{"compound": "lanthanum yttrium hafnium oxide (LaY₂HfO)", "space_group": "No. 123", "method": "SevenNet-0 (machine-learned potential)", "remark": "doubtful: it relaxed to a cell whose proportions differ from the given one's by over 8%", "lowest optical-branch frequency at the BZ center (negative for an imaginary mode) [1/cm]": -239.8}
{"compound": "intermetallic Ti₃Ni", "space_group": "No. 123", "method": "rev-vdW-DF2", "heat of formation [eV per atom]": -0.22}
{"compound": "beryllium mercury telluride (BeHg₄Te₅)", "space_group": "No. 82", "method": "r2SCANh", "atomic volume [Å³ per atom]": 32.0}
{"compound": "Ga₂Hg₂S₃Se", "space_group": "No. 8", "method": "vdW-DF-C09", "remark": "doubtful: it includes the strain energy of another functional's geometry", "heat of formation [eV per atom]": -0.50}
{"compound": "zirconium manganese boride (Zr₂MnB₄)", "space_group": "No. 71", "method": "HSE06", "net spin moment [μB/atom]": 0.49}
{"compound": "AlB₃Sb₃As", "space_group": "No. 8", "method": "r²SCAN", "density [g/cm3]": 5.335, "average nearest-neighbor distance ⟨dNN⟩ [Å]": 2.242, "a-axis lattice constant [Å]": 12.62, "lattice parameter b [Å]": 3.763, "c lattice constant [Å]": 6.645, "β (conventional cell) [°]": 99.78}
{"compound": "zirconium silver germanide (ZrAgGe₂)", "space_group": "No. 129", "method": "SevenNet-l3i5 (machine-learned potential)", "lowest optical-branch frequency at the BZ center (negative for an imaginary mode) [1/cm]": 62.43}
{"compound": "NaAcSbH", "space_group": "P-6m2", "system": "+1% uniaxial strain along [0001]", "method": "rVV10", "total energy per atom referenced to zero strain [meV atom⁻¹]": 0.540, "uniaxial stress (+ tensile, − compressive) [GPa]": 0.733}
{"compound": "Hg3ZnSe4", "space_group": "R3m", "method": "PET-OMat-S (machine-learned potential)", "lowest optical-branch frequency at the BZ center (negative for an imaginary mode) [1/cm]": 20.74}
{"compound": "Sc₂SiTe", "space_group": "No. 166", "system": "(10-10) biaxial strain, ε∥ = +2%, ε⊥ = 0", "method": "PBEsol", "computed bandgap [eV]": 0.00}
{"compound": "MnOsSi4", "space_group": "P4/mmm", "method": "PET-OMat-S (machine-learned potential)", "highest Gamma-point phonon wavenumber of the calculated cell [1/cm]": 529.2}
{"compound": "Cd4SrO5", "space_group": "I4/m", "method": "r²SCAN", "heat of formation [eV per atom]": -1.60}
{"compound": "Ba2Bi", "space_group": "I4/mmm", "method": "HSE06", "heat of formation [eV per atom]": -0.93}
{"compound": "Cs₄H₄TeSSe₂", "space_group": "No. 8", "method": "r²SCAN", "atomic volume [Å³ per atom]": 35.2}
{"compound": "intermetallic Cu₇Al", "space_group": "No. 225", "method": "r²SCAN", "remark": "without LO-TO splitting", "top zone-centre optical mode [1/cm]": 319}
{"compound": "Pt₃Ti₃Ge₂Si", "space_group": "No. 119", "method": "r²SCAN", "remark": "doubtful", "static dielectric constant κ": 22.2}
{"compound": "SnZr₂S₂Se₄", "space_group": "No. 156", "system": "+1.2% uniaxial strain parallel to [11-20]", "method": "rVV10", "remark": "without LO-TO splitting", "top zone-centre optical mode [1/cm]": 301}
{"compound": "Sn₅C₄Ge", "space_group": "No. 8", "method": "LDA", "heat of formation [eV per atom]": 0.81}
{"compound": "Ag2ZnSnS4", "space_group": "I-42m", "system": "+1% biaxial strain in the (001) plane", "method": "r²SCAN", "total energy per atom referenced to zero strain [meV atom⁻¹]": 0.832, "average in-plane normal stress (+ tensile, − compressive) [GPa]": 0.577}
{"compound": "cesium tantalum niobium oxide (Cs₂TaNbO₆)", "space_group": "No. 38", "method": "SOGGA", "electron band mass [m_e]": 0.83}
{"compound": "intermetallic Zr₂NbAu", "space_group": "No. 123", "method": "LDA", "density of electronic states g(E) within roughly 0.2 eV on either side of the Fermi level [states/eV per atom]": 1.039}
{"compound": "Zr2Ir", "space_group": "I4/mcm", "method": "OFR2", "density of electronic states g(E) within roughly 0.2 eV on either side of the Fermi level [states/eV per atom]": 1.125}
{"compound": "GaAl2P2Sb", "space_group": "I-4m2", "method": "PET-OMat-S (machine-learned potential)", "lowest optical-branch frequency at the BZ center (negative for an imaginary mode) [1/cm]": 73.93, "average κL at 300 K [W m-1 K-1]": 22.50, "in-plane (⊥ c) lattice thermal conductivity at 300 K [W m-1 K-1]": 26.59, "orientation-averaged phonon thermal conductivity at 300 K for isotopically pure material [W m-1 K-1]": 23.06}
{"compound": "bismuth tantalum oxide (BiTaO₄)", "space_group": "No. 36", "method": "r²SCAN", "density [g/cm3]": 9.042, "average nearest-neighbor distance ⟨dNN⟩ [Å]": 2.015, "a-axis lattice constant [Å]": 3.923, "lattice parameter b [Å]": 15.15, "c lattice constant [Å]": 5.612, "average distance from the Ta site to its 6 nearest neighbors [Å]": 1.988, "expt.": "BiTaO4 (phase not stated): density = 9.149 g/cm³ (from XRD lattice parameters)"}